Simulation summary

| crystal | symmetry | method | calculated smallest valence-to-conduction band separation at the same k-point [eV] | calculated band gap with SOC [eV] |
|---|---|---|---|---|
| BaO8V2Zn2 | P-3, No. 147 | HSE06 | 5.42 | 5.32 |